Calculated properties

| Compound | Symmetry | System | Functional | Remark | Result | experiment |
|---|---|---|---|---|---|---|
| m-HfO2 | - | neutral missing hafnium atom (v_Hf), supercell size: 24 atoms | PBE | - | calculated max. energy gap near EF 3.750 eV; calculated HOMO-LUMO gap 0.000 eV | undoped HfO2 (monoclinic, P21/c): band gap = 5.7 eV |
| TiZnO2Cl2 | - | substitutional sulfur impurity at the chlorine site (S_Cl) (next to 2 Ti) in a sheet, 1/8 substitution | HSE03 | doubtful | calculated max. energy gap near EF 1.925 eV | - |
| orthorhombic CrLi2O4 | Cmcm | - | B3LYP | - | calculated max. energy gap near EF 4.181 eV; calculated HOMO-LUMO gap 4.181 eV | - |
| rhombohedral GaTlZnO4 | R3m | neutral missing thallium atom (v_Tl), supercell size: 28 atoms | RPBE | - | calculated max. energy gap near EF 0.331 eV; calculated HOMO-LUMO gap 0.000 eV | - |
| monoclinic ordered In0.8Ga0.2P | Cm | - | HSEsol | - | calculated max. energy gap near EF 1.195 eV; calculated HOMO-LUMO gap 1.195 eV | In0.8Ga0.2P (alloy, F-43m): band gap = 1.54 eV (single crystal, 300 K, direct, absorption) |
| orthorhombic Sn2HfSiO8 | Cmmm | substitutional nitrogen impurity at the oxygen site (N_O) (next to 1 Si), 1/16 substitution | HSE06@PBE | doubtful | calculated max. energy gap near EF 3.008 eV | - |
| beta-Si3N4 | P63/m | substitutional gallium impurity at the silicon site (Ga_Si), with 8.33% gallium | PBE+D4 | - | calculated max. energy gap near EF 4.214 eV; calculated HOMO-LUMO gap 0.000 eV | undoped Si3N4 (amorphous): band gap = 5.0 eV (stoichiometric) |
| trigonal ordered Cd0.25Hg0.25Zn0.5S | P3m1 | - | r2SCAN | - | calculated max. energy gap near EF 1.188 eV; calculated HOMO-LUMO gap 1.188 eV | - |